According to HSEsol, MgAl2Se4 (P-3m1) has a computed lowest direct bandgap of 0.39 eV and a theoretical density of 4.02 g/cm3.

At the HSE06 level, orthorhombic bismuth chloride (BiCl3) (#63) shows a computed lowest direct bandgap of 3.88 eV.

According to HSE06, monoclinic Na7Ge2SbO10 (#12) has a computed lowest direct bandgap of 4.06 eV.

At the HSE06 level, tetragonal CuGaGeS4 (#82) shows a computed lowest direct bandgap of 2.88 eV.

According to r2SCAN, Ca2AsF (Pmmn) has a computed lowest direct bandgap of 1.43 eV.

At the HSE06 level, Sr2GdTaO6 (P21/c) shows a computed lowest direct bandgap of 5.29 eV.

According to r2SCAN+D3, Gd6Te2S7 (P-31m) has a computed lowest direct bandgap of 1.88 eV.

At the HSE06 level, FeOCl-type ZrNBr shows a computed lowest direct bandgap of 2.89 eV, a theoretical density of 4.28 g/cm3 and a formation energy ΔE_cp relative to the most competing phases of 8 meV atom⁻¹.

According to HSE06, hexagonal beryllium scandium nitride (Be3ScN3) (#194) has a computed lowest direct bandgap of 3.61 eV.

According to HSE06, YAcCl6 (P-3) has a computed lowest direct bandgap of 5.77 eV.

According to PBE, CsBrCl2 (R-3m) has a computed lowest direct bandgap of 2.60 eV.

According to HSE06, rhombohedral CdSbO3 (#146) has a computed lowest direct bandgap of 3.09 eV.

At the HSE06 level, orthorhombic TeO3 (#74) shows a computed lowest direct bandgap of 2.12 eV.

At the HSE06 level, orthorhombic cesium gold antimonide (Cs2AuSb) (#63) shows a computed lowest direct bandgap of 1.85 eV.

At the HSE06 level, K2NiF4-type K2ZnF4 shows a computed lowest direct bandgap of 7.97 eV and a theoretical density of 3.33 g/cm3.

At the HSE06 level, cubic Ca2NH (#227) shows a computed lowest direct bandgap of 2.48 eV.

According to PBE, Ag4Zr3O8 (R-3m) has a computed lowest direct bandgap of 2.27 eV.

At the HSE06 level, B2O3 (C2) shows a computed lowest direct bandgap of 7.71 eV.

At the r2SCAN level, cubic samarium titanium oxide (Sm2Ti2O7) (#227) (remark: 4f levels left out) shows a computed lowest direct bandgap of 3.30 eV. In the lab, it shows a band gap of 3.5 eV.

At the r2SCAN level, trigonal cesium sodium sulfide (CsNa5S3) (#164) shows a computed lowest direct bandgap of 2.17 eV.

According to HSE06, monoclinic CuGaI2Br2 (#5) has a computed lowest direct bandgap of 3.11 eV.

At the r2SCAN level, monoclinic CuCrO(PO4) (#15) shows a computed lowest direct bandgap of 0.99 eV.

According to HSE06, tetragonal EuOF (#129) has a computed lowest direct bandgap of 3.04 eV.

According to HSE06, orthorhombic Cu3BrCl2 (#36) has a computed lowest direct bandgap of 2.42 eV.